DFT results

* Y2NiIr3P4 (space group P-4m2, tetragonal): r²SCAN electronic density of states N(EF) with SO coupling 0.42 per eV per atom, E_coh (SOC) 5.59 eV per atom
* K3TlCe3S8 (space group R-3m, rhombohedral): r²SCAN+rVV10 electronic density of states N(EF) with SO coupling 1.07 per eV per atom